Calculated properties

La2Ir4ZnGe3 in P-4m2 was studied in r2SCAN+SOC, where its density of states within about 0.4 eV of the Fermi level equals 0.506 states/eV per atom.

Within DFT (LDA), Ga replacing Ge (Ga(Ge)) in LaZrGe in I4/mmm (on 1 of 10 sublattice sites) is found to have a density of states within about 0.4 eV of the Fermi level of 1.265 states/eV per atom.